DFT results

* cubic TiIrZn2 in No. 216: r2SCAN atomic volume 14 Å^3/atom